Simulation summary

Task: estimate the r2SCAN+D3(BJ)-ATM result for rhombohedral ordered CdS₀.₇₅Te₀.₂₅ in R3̄m, no. 166.
Answer: density of states within about 0.2 eV of the Fermi level 0.129 states/eV per atom

Q: What does PBE give for tetragonal ordered CaZr₀.₅Ti₀.₅O₃ in I4/m, no. 87?
A: The mean electronic relative permittivity is 5.366, the long-wavelength refractive index (mean over directions) is 2.317 and the birefringence (extraordinary less ordinary index) is 0.026.

Q: What does revPBE give for the (001) face of fcc cobalt metal (8.8 Å slab)?
A: The density of states within about 0.2 eV of the Fermi level is 1.175 states/eV per atom, the spin polarisation near the Fermi level is -74.52 % and the largest spin moment on one atom is 1.873 μB.

Task: estimate the MACE-MPA-0+D3(BJ) (machine-learned potential) result for Mg substituting for Al in delafossite copper aluminum dioxide in R3̄m, no. 166 ((0001)-oriented, in-plane biaxial strain of +0.8%, 1 of 7 sites doped).
Answer: substitution energy 1.78 eV

Q: What does HSE06@PBE give for a neutral O vacancy defect (site 1 of 4) in monoclinic aluminum orthoniobate in C2/m, no. 12 (supercell size: 36 atoms)?
A: The theoretical widest gap near the Fermi level is 3.389 eV and the theoretical gap between filled and empty levels is 2.242 eV.

Q: What does PBEsol give for a neutral Li interstitial in GaAl2N3 in P3m1 (24-atom cell)?
A: The largest shift of a host atom is 0.094 Å.

Q: What does PBEsol give for the (010) face of monoclinic BaCClNS in P2₁/m, no. 11 (6.9 Å slab)?
A: The mean distance to the nearest neighbour is 1.960 Å, the distance between the film's outermost nuclei is 5.171 Å and the shortest distance between two atoms is 1.184 Å.

Task: estimate the LDA result for the (112̄0) face of rhombohedral C₂CrTi in R3̄m, no. 166 (8.8 Å slab) (remark: doubtful).
Answer: density of states within about 0.2 eV of the Fermi level 0.465 states/eV per atom

Task: estimate the PBEsol result for the (112̄0) face of trigonal CN₃Ta₂W₂ in P3m1, no. 156 (7.3 Å slab).
Answer: mean distance to the nearest neighbour 2.104 Å, distance between the film's outermost nuclei 5.746 Å and shortest distance between two atoms 2.023 Å

Task: estimate the PBEsol result for a neutral Te vacancy in a sheet of MoSTe (36-atom cell) (remark: doubtful).
Answer: ionization potential 4.50 eV

Q: What does PBEsol give for a neutral N vacancy in VWN2 in Imm2 (32-atom cell, from the pure elements)?
A: The formation energy is 2.46 eV.

Q: What does PBE give for the (100) face of t-hafnium(IV) oxide (9.0 Å slab)?
A: The theoretical band gap is 3.09 eV.
In the lab, bulk HfO2 (monoclinic, P21/c) shows a band gap of 5.7 eV.

Q: What does MACE-MPA-0 (machine-learned potential) give for a neutral O vacancy defect (site 2 of 4) in monoclinic ordered Hf₀.₂₅Zr₀.₂₅Ti₀.₅O₂ in P2, no. 3 (24-site supercell, all Δμ = 0 relative to the elemental phases)?
A: The formation energy is 5.32 eV.

Q: What does optB86b-vdW give for La substituting for Y in A-type yttrium sesquioxide in P3̄m1, no. 164 (1 in every 18 substituted) (remark: doubtful: it includes the strain energy of another functional's geometry)?
A: The substitution energy is 0.54 eV.

Q: What does PBEsol give for a neutral S vacancy defect in rhombohedral sodium lutetium sulfide (NaLuS₂) in R3̄m, no. 166 (supercell size: 28 atoms)?
A: The theoretical widest gap near the Fermi level is 1.728 eV and the theoretical gap between filled and empty levels is 0.380 eV.

Task: estimate the RPBE result for Al2CS in R3m.
Answer: theoretical band gap 0.89 eV